Calculations on Ir2PbGe (space group P-6m2) with WC (remark: doubtful: it includes the strain energy of another functional's geometry) yield a mixing energy relative to IrPb and IrGe in the P63/mmc structure of 66.81 meV per atom.